Computed values

r²SCAN+rVV10 with HSE06 band edges gives a film of SrTe(100) [Fm-3m] on MoTe2(0001) [P6_3/mmc] a ΔE_v (SrTe relative to MoTe2) of 0.366 eV and a ΔE_c (SrTe relative to MoTe2) of 1.36 eV.
r²SCAN+rVV10 with HSE06 band edges gives a film of Te(10-10) [P3_121] on OsSb2(010) [Pnnm] a ΔE_v (Te relative to OsSb2) of 0.633 eV and a ΔE_c (Te relative to OsSb2) of 0.160 eV.
r²SCAN+rVV10 with HSE06 band edges predicts that a film of DyNiSb(100) [F-43m] on BaSnO3(100) [Pm-3m] (remark: 4f levels left out) has a ΔE_v (DyNiSb relative to BaSnO3) of 3.39 eV and a ΔE_c (DyNiSb relative to BaSnO3) of 1.24 eV.
r²SCAN+rVV10 with HSE06 band edges predicts that a film of ScNbO4(110) [P2/c] on BaSnF6(01-12) [R-3] has a ΔE_v (ScNbO4 relative to BaSnF6) of 3.11 eV and a ΔE_c (ScNbO4 relative to BaSnF6) of 0.499 eV.
r²SCAN+rVV10 with HSE06 band edges gives a film of MgSe(100) [Fm-3m] on Si(111) [Fd-3m], coincidence cell 3 a ΔE_v (MgSe relative to Si) of -2.11 eV and a ΔE_c (MgSe relative to Si) of -0.686 eV.
r²SCAN+rVV10 with HSE06 band edges gives a film of KAuO2(010) [Pmmm] on ZnTe(100) [F-43m] a ΔE_v (KAuO2 relative to ZnTe) of -1.93 eV and a ΔE_c (KAuO2 relative to ZnTe) of -1.07 eV.
r²SCAN+rVV10 with HSE06 band edges predicts that P-4m2 HgCdTe2(001) [zincblende (100)] on P63/mmc LiO(10-12) has a ΔE_v (HgCdTe2 relative to LiO) of 1.60 eV and a ΔE_c (HgCdTe2 relative to LiO) of -2.33 eV.
r²SCAN+rVV10 with HSE06 band edges predicts that a film of Bi2O2Se(103) [I4/mmm] on Bi2GeTe4(0001) [R-3m] has a ΔE_v (Bi2O2Se relative to Bi2GeTe4) of -0.306 eV and a ΔE_c (Bi2O2Se relative to Bi2GeTe4) of 0.299 eV.